Computed values

According to DFT (PBE), LuTaN2F2 (space group P-4m2) has a lattice constant a of 3.619 angstrom, a c lattice constant of 5.524 angstrom and a crystallographic density Dx of 9.683 g cm⁻³.
According to PBE+U, Eu₃Co₃Ga (space group Cmcm, orthorhombic) has a lattice constant a of 4.330 angstrom, a cell parameter along the b axis of 10.95 angstrom and a c lattice constant of 12.92 angstrom.
According to DFT (PBEsol), HfW₃Mo₂N₆ (space group P3̄m1, trigonal) (pressurized to 4 GPa) has a lattice constant a of 2.844 angstrom, a c lattice constant of 17.17 angstrom, a crystallographic density Dx of 13.89 g cm⁻³, a mean nearest-neighbor separation of 2.166 angstrom, a smallest first-neighbour distance of molybdenum of 2.165 angstrom and a maximum first-shell bond length around molybdenum of 2.170 angstrom.
According to DFT (PBE), an ultrathin sheet of PTeAsSe₂ has a lattice constant a of 3.783 angstrom, a cell parameter along the b axis of 9.905 angstrom, a mean nearest-neighbor separation of 2.509 angstrom and a vertical height h between the lowest and highest atoms of 5.561 angstrom.